Q: What does r²SCAN give for B$_{3}$C$_{3}$La clathrate?
A: The static dielectric constant is 25.2.

Task: estimate the r²SCAN result for hexagonal CaCuZn (P-6m2) (spin-unpolarized).
Answer: volume 20.6 Å³ per atom

Q: What does r²SCAN give for Pd5Hg3 (Cmmm)?
A: The phonon-limited resistivity at 300 K is 4.6 μΩ cm.

Task: estimate the GGA-PBEsol result for hexagonal BNb$_{2}$Sn$_{3}$Zr$_{3}$ (P6$_{3}$/mcm).
Answer: mean linear thermal expansion at 300 K in the full quasi-harmonic approximation by PBEsol 7.5 10⁻⁶/K and share of the other modes' expansion at 300 K that stiffening modes cancel, by PBEsol 0.0 %